DFT results

* a-SiO2, 1.4 free OH per square nanometre, ligand transfer O* + TiF4 → O-TiF3* + F*, which hands F to a top Si atom (originally bonded to 4 O), 1.45 nm² cell: ωB97M-V//r²SCAN+rVV10 (remark: not checked against measurements; one patch of a glass that a learned potential made; the site is in a strained three-membered ring; the surface is metastable, as it has a lower form) adsorption energy before reaction (negative if bound) -0.94 eV, reaction energy ΔEr from the isolated reactants to the product -1.97 eV